Calculated properties

| crystal | symmetry | case | functional | remark | result |
|---|---|---|---|---|---|
| an extra Ge atom in amorphous AlN | - | charge +2, Fermi level at mid-gap, mean over cells' lowest sites | HSE06 on r2SCAN geometries | not checked against measurements; a learned potential made the glass | solution energy (against a free Ge atom) -1.91 eV |
| MoSi2 | I4/mmm | Hf_Mo, rich limits set by the pure elements or spontaneous vacancies, ignoring other compounds | r2SCAN | not checked against measurements; may not be converged with the cell's size | solution energy (Mo-rich, Hf from bulk Hf) 1.26 eV; solution energy (Si-rich, Hf from bulk Hf) -0.15 eV |
| Al3Ti | I4/mmm | P_i, most stable site, P next to 5 Al and 4 Ti, host Al displaced off the lattice sites, P taken from PH3 with release of H2 | r2SCAN | not checked against measurements | solution energy (without zero-point energy) 1.44 eV; solution energy (with zero-point energy) 1.26 eV |
| an extra Co atom in amorphous ZrO2 | - | charge +1, Fermi level at mid-gap, mean over cells' lowest sites | r2SCAN | not checked against measurements; a learned potential made the glass | solution energy (against bulk Co) 0.30 eV; solution energy (against a free Co atom) -4.33 eV |
| Ta | Im-3m | Bi_Ta | PBEsol on r2SCAN geometries | not checked against measurements | solution energy (against bulk Bi) 0.84 eV |
| single interstitial B atom in a-Ni50Zr50 | - | relaxed from the largest voids, mean over sites | RPBE on r2SCAN geometries | not checked against measurements; a learned potential made the glass | solution energy (against bulk B) -0.87 eV; solution energy at the easiest hop's saddle (against bulk B) -0.03 eV |
| AlV2C | P6_3/mmc | Ag_V | r2SCAN | not checked against measurements | solution energy (against bulk Ag and bulk V) 3.60 eV |
| Ti3SiC2 | P6_3/mmc | Pd_Si | RPBE on r2SCAN geometries | not checked against measurements | solution energy (against bulk Pd and bulk Si) 0.44 eV |
| Al3Ni2 | P-3m1 | Ge_Ni, rich limits set by the pure elements or spontaneous vacancies, ignoring other compounds | optB86b-vdW on r2SCAN geometries | not checked against measurements | solution energy (Ni-rich, Ge from bulk Ge) 2.04 eV; solution energy (Al-rich, Ge from bulk Ge) 0.50 eV |
| single interstitial P atom in a-Ta4N5 | - | relaxed from the largest voids, mean over sites | PBEsol on r2SCAN geometries | not checked against measurements; a learned potential made the glass; an estimate, as the glass settled further at some sites | solution energy (against bulk P) -0.36 eV |
| single interstitial Rh atom in a-Y2Si2O7 | - | charge +3, Fermi level at mid-gap, mean over cells' lowest sites | DD-PBE0 on r2SCAN geometries | not checked against measurements; a learned potential made the glass | solution energy (against a free Rh atom) -1.21 eV |
| NbC | Fm-3m | Li_Nb | RPBE on r2SCAN geometries | not checked against measurements; the ideal crystal is unstable in this method; may not be converged with the cell's size | solution energy (against bulk Li and bulk Nb) 1.98 eV |
| La2Si2O7 in the amorphous state | - | one N2 molecule, at one cell's lowest site, centred 2.74 Å from the nearest atom of the undisturbed glass, closest contact N to O 2.70 Å | PBE0-D3(BJ) on r2SCAN+rVV10 geometries | not checked against measurements; a learned potential made the glass | solution energy (from the free gas, negative if bound) -0.16 eV |
| an extra Ir atom in amorphous Zr2Al2O7 | - | charge +1, Fermi level at mid-gap, mean over cells' lowest sites | r2SCAN+rVV10 on r2SCAN geometries | not checked against measurements; a learned potential made the glass | solution energy (against bulk Ir) 2.84 eV; solution energy (against a free Ir atom) -4.73 eV |
| Ni3Si | Pm-3m | Cl trapped at a vacancy of Ni, Cl next to 4 Ni and 4 Si, including the vacancy's formation, Cl taken from HCl with release of H2, removed Ni referred to the pure element | r2SCAN | not checked against measurements | solution energy (without zero-point energy) 4.97 eV; solution energy (with zero-point energy) 4.98 eV |
| TaTiN2 | I4_1/amd | Cr_Ta, an ordered alloy | PBEsol on r2SCAN geometries | not checked against measurements | solution energy (against bulk Cr and bulk Ta) 1.55 eV |
| WN | Pm-3m | Pd_i | RPBE on r2SCAN geometries | not checked against measurements; it pushes an atom of W off its site | solution energy (against bulk Pd) 3.85 eV |
| W2C | P-31m | one F atom captured by the W monovacancy, F next to 3 W and 1 C, including the vacancy's formation, F taken from F2 gas, removed W referred to the pure element | RPBE on rescaled r2SCAN geometries | not checked against measurements | solution energy (without zero-point energy) 0.10 eV; solution energy (with zero-point energy from r2SCAN) 0.13 eV |
| excess Sc atom in a SiC:H dielectric with 42% H | - | charge 0, mean over cells' lowest sites | DD-PBE0 on r2SCAN geometries | not checked against measurements; the glass is a bond-switching model; charge or spin leaves the guest in some cells | solution energy (against a free Sc atom) -3.15 eV |
| TaB2 | P6/mmm | Ge_Ta | PBEsol on r2SCAN geometries | not checked against measurements | solution energy (against bulk Ge and bulk Ta) 4.62 eV |
| SnO2 in the amorphous state | - | one Ne atom, at one cell's lowest site, centred 2.35 Å from the nearest atom of the undisturbed glass, closest contact Ne to O 2.45 Å | r2SCAN on r2SCAN+rVV10 geometries | not checked against measurements; a learned potential made the glass | solution energy (from the free gas, negative if bound) 0.65 eV |
| Al3Nb | I4/mmm | Fe_Nb | r2SCAN | not checked against measurements | solution energy (against bulk Fe and bulk Nb) 1.68 eV |
| an extra Rh atom in amorphous ZrSiO4 | - | charge +2, Fermi level at mid-gap, mean over cells' lowest sites | r2SCAN | not checked against measurements; a learned potential made the glass | solution energy (against bulk Rh) 2.26 eV; solution energy (against a free Rh atom) -3.15 eV |
| AlRh | Pm-3m | Br_i, most stable site, Br next to 2 Al and 4 Rh, Br taken from HBr with release of H2 | r2SCAN+rVV10 on rescaled r2SCAN geometries | not checked against measurements; the small cell strains the interstitial, raising its energy | solution energy (without zero-point energy) 9.97 eV; solution energy (with zero-point energy from r2SCAN) 9.99 eV |